Q: What does DFT-PBEsol give for a (100) thin film of V5GaAl2 (about 9 Å thick ({110} on the underlying tetragonal axes), with In for the outermost Al)?
A: The mean distance to the nearest neighbour is 2.563 Å, the height between the outermost atoms is 8.181 Å and the distance from a replaced site to the nearest atom of the rest of the film is 2.831 Å.

Q: What does DFT-r2SCAN give for La5Ir2Zn5(1 0 0) (space group C2/m) (5.7 Å film)?
A: The mean distance to the nearest neighbour is 2.629 Å, the distance between the film's outermost nuclei is 4.702 Å and the shortest distance between two atoms is 2.502 Å.

Task: estimate the DFT-PBEsol result for CoPt3Cu3(11-20) (space group R3m) (5.3 Å film).
Answer: mean distance to the nearest neighbour 2.456 Å, distance between the film's outermost nuclei 4.139 Å and shortest distance between two atoms 2.204 Å

Task: estimate the DFT-r2SCAN result for VRuO3(0 1 0) (space group P-1) (8.5 Å film) (remark: doubtful).
Answer: mean distance to the nearest neighbour 1.881 Å, distance between the film's outermost nuclei 8.020 Å and shortest distance between two atoms 1.706 Å

Task: estimate the DFT-r2SCAN result for Ti4TaRu3Cu2(11-20) (space group R3m) (8.7 Å film).
Answer: mean distance to the nearest neighbour 2.564 Å, distance between the film's outermost nuclei 6.671 Å and shortest distance between two atoms 2.445 Å

Q: What does DFT-PBEsol give for Hf5Fe4Al(1 0 1) (space group P4/mmm) (12.2 Å film)?
A: The mean distance to the nearest neighbour is 2.629 Å, the distance between the film's outermost nuclei is 11.32 Å and the shortest distance between two atoms is 2.434 Å.

Q: What does DFT-HSE06 give for the (010) surface of Ge2SeTe (space group Cm) (8.1 Å film)?
A: The mean distance to the nearest neighbour is 2.604 Å, the distance between the film's outermost nuclei is 6.278 Å and the shortest distance between two atoms is 2.495 Å.

Q: What does DFT-PBEsol give for a (010) thin film of Ba3IrO6 (about 12 Å thick (on the ordered crystal's own axes), with S for the outermost O)?
A: The mean distance to the nearest neighbour is 2.151 Å, the height between the outermost atoms is 13.06 Å and the distance from a replaced site to the nearest atom of the rest of the film is 2.350 Å.

Task: estimate the DFT-r2SCAN result for TaW3(0 1 0) (space group Immm) (4.5 Å film).
Answer: mean distance to the nearest neighbour 2.649 Å, distance between the film's outermost nuclei 2.401 Å and shortest distance between two atoms 2.583 Å

Task: estimate the DFT-r2SCAN result for Sc2TiZn3(1 1 0) (space group P4/mmm) (13.7 Å film).
Answer: mean distance to the nearest neighbour 2.757 Å, distance between the film's outermost nuclei 11.74 Å and shortest distance between two atoms 2.647 Å

Q: What does DFT-PBEsol give for Ge4C(1 1 0) (space group C2/m) (10.8 Å film)?
A: The mean distance to the nearest neighbour is 2.073 Å, the distance between the film's outermost nuclei is 9.966 Å and the shortest distance between two atoms is 1.892 Å.

Q: What does DFT-r2SCAN give for La3Cu(1 1 0) (space group P4/mmm) (12.8 Å film)?
A: The mean distance to the nearest neighbour is 3.105 Å, the distance between the film's outermost nuclei is 10.54 Å and the shortest distance between two atoms is 2.962 Å.

Task: estimate the DFT-HSE06 result for Sr2Zn3As2O2(1 0 0) (space group I4/mmm) (8.1 Å film).
Answer: mean distance to the nearest neighbour 2.326 Å, distance between the film's outermost nuclei 6.458 Å and shortest distance between two atoms 1.992 Å

Task: estimate the DFT-r2SCAN result for TaNbN(0 1 0) (space group P2_1/m) (7.7 Å film).
Answer: mean distance to the nearest neighbour 2.093 Å, distance between the film's outermost nuclei 6.152 Å and shortest distance between two atoms 2.018 Å

Task: estimate the DFT-r2SCAN result for Ti5Pd3(1 1 0) (space group P4/mmm) (10.2 Å film).
Answer: mean distance to the nearest neighbour 2.676 Å, distance between the film's outermost nuclei 8.322 Å and shortest distance between two atoms 2.634 Å

Task: estimate the DFT-r2SCAN result for anatase TiO2(1 1 0) (6.7 Å film).
Answer: mean distance to the nearest neighbour 1.849 Å, distance between the film's outermost nuclei 5.591 Å and shortest distance between two atoms 1.791 Å

Task: estimate the DFT-r2SCAN result for NbW6Mo5(0 0 1) (space group Immm) (13.4 Å film).
Answer: mean distance to the nearest neighbour 2.691 Å, distance between the film's outermost nuclei 11.13 Å and shortest distance between two atoms 2.646 Å

Q: What does DFT-HSE06 give for the (100) surface of α-YSF (space group P4/nmm) (9.3 Å film)?
A: The mean distance to the nearest neighbour is 2.466 Å, the distance between the film's outermost nuclei is 9.393 Å and the shortest distance between two atoms is 2.200 Å.

Task: estimate the DFT-r2SCAN result for the (100) surface of TiRuSi (space group Pnma) (12.1 Å film).
Answer: mean distance to the nearest neighbour 2.443 Å, distance between the film's outermost nuclei 12.16 Å and shortest distance between two atoms 2.340 Å

Q: What does DFT-r2SCAN give for the (110) surface of VTaNbC3 (space group I4mm) (8.7 Å film)?
A: The mean distance to the nearest neighbour is 2.072 Å, the distance between the film's outermost nuclei is 6.686 Å and the shortest distance between two atoms is 1.945 Å.

Q: What does DFT-HSE06 give for Sr2Zn3O5(0 1 0) (space group Immm) (4.2 Å film)?
A: The mean distance to the nearest neighbour is 2.068 Å, the distance between the film's outermost nuclei is 2.710 Å and the shortest distance between two atoms is 1.885 Å.

Task: estimate the DFT-HSE06 result for Na4TlI5(1 0 0) (space group Immm) (9.1 Å film).
Answer: mean distance to the nearest neighbour 3.114 Å, distance between the film's outermost nuclei 7.451 Å and shortest distance between two atoms 3.036 Å

Q: What does DFT-PBEsol give for a (100) thin film of CsRbCaCl4 (about 8 Å thick, with Sr for the outermost Ca)?
A: The mean distance to the nearest neighbour is 2.886 Å, the height between the outermost atoms is 7.329 Å and the distance from a replaced site to the nearest atom of the rest of the film is 2.779 Å.

Task: estimate the DFT-r2SCAN result for Pd8AuZn2(1 0 0) (space group C2/m) (13.1 Å film).
Answer: mean distance to the nearest neighbour 2.613 Å, distance between the film's outermost nuclei 12.01 Å and shortest distance between two atoms 2.497 Å

Task: estimate the DFT-r2SCAN result for the (010) surface of Hf2CuGe2 (space group C2/m) (5.7 Å film).
Answer: mean distance to the nearest neighbour 2.567 Å, distance between the film's outermost nuclei 4.513 Å and shortest distance between two atoms 2.367 Å

Task: estimate the DFT-r2SCAN result for the (100) surface of FrGaP (space group Immm) (5.8 Å film).
Answer: mean distance to the nearest neighbour 2.695 Å, distance between the film's outermost nuclei 4.856 Å and shortest distance between two atoms 2.168 Å

Q: What does DFT-r2SCAN give for TiW3(0 1 0) (space group Immm) (6.6 Å film)?
A: The mean distance to the nearest neighbour is 2.691 Å, the distance between the film's outermost nuclei is 4.474 Å and the shortest distance between two atoms is 2.669 Å.

Task: estimate the DFT-r2SCAN result for YSc2Te4(0 0 1) (space group C2/m) (6.4 Å film).
Answer: mean distance to the nearest neighbour 2.740 Å, distance between the film's outermost nuclei 5.735 Å and shortest distance between two atoms 2.628 Å

Q: What does DFT-r2SCAN give for the (11-20) surface of Ru (space group R-3m) (6.7 Å film)?
A: The mean distance to the nearest neighbour is 2.561 Å, the distance between the film's outermost nuclei is 5.197 Å and the shortest distance between two atoms is 2.525 Å.

Q: What does DFT-r2SCAN give for ScAgGe(11-20) (space group P-6m2) (10.8 Å film)?
A: The mean distance to the nearest neighbour is 2.680 Å, the distance between the film's outermost nuclei is 9.049 Å and the shortest distance between two atoms is 2.540 Å.

Task: estimate the DFT-r2SCAN result for PtAg3(0 1 0) (space group C2/m) (5.7 Å film).
Answer: mean distance to the nearest neighbour 2.735 Å, distance between the film's outermost nuclei 4.258 Å and shortest distance between two atoms 2.653 Å

Q: What does DFT-r2SCAN give for Zr6Ga2Al(10-10) (space group P-62m) (19.5 Å film)?
A: The mean distance to the nearest neighbour is 2.827 Å, the distance between the film's outermost nuclei is 17.76 Å and the shortest distance between two atoms is 2.772 Å.